potassium hexaiodotellurate(IV) (K$_{2}$TeI$_{6}$) [#148]
functional: r²SCAN+D3(BJ)
volume: 42.2 Å3/atom